Computed values

r2SCAN predicts that an O atom (bonded to 2 Ga and 2 Zn; to 2 Ga and 1 Zn without the defect; 3.76 Å from the defect) at interstitial H (charge +1; as a hydroxyl; nearest metals Zn at 2.3 Å, Ga at 2.4 Å, Zn at 2.5 Å, Ga at 2.6 Å and Zn at 3.1 Å) in amorphous In-Ga-Zn-O (In:Ga:Zn = 1:1:4) (remark: not checked against measurements; a learned potential made the glass; includes a lasting rearrangement of the glass; without the cell's charged background, about 0.2 eV higher per unit of positive charge; with the core hole its sign may differ) has an O 1s binding energy shift in the initial-state approximation, relative to the O mean in the pristine film of 0.39 eV and a change in the atom's initial-state O 1s binding energy on introducing the defect of 0.02 eV.
r2SCAN predicts that an O atom (bonded to 2 In and 1 Ga; 3.97 Å from the defect) at interstitial H (charge -1; as a hydroxyl; nearest metals Ga at 2.3 Å, Ga at 2.5 Å, In at 2.6 Å, Ga at 2.6 Å and In at 2.9 Å) in non-crystalline In-Ga oxide of metal composition In:Ga = 1:1 (remark: not checked against measurements; a learned potential made the glass; metals trap two of the electrons, and in HSE06 such forms are almost never as stable as charge +1; includes a lasting rearrangement of the glass; without the cell's charged background, about 0.2 eV higher per unit of positive charge; with the core hole its sign may differ) has an O 1s binding energy shift in the initial-state approximation, relative to the O mean in the pristine film of -0.06 eV and a change in the atom's initial-state O 1s binding energy on introducing the defect of 0.21 eV.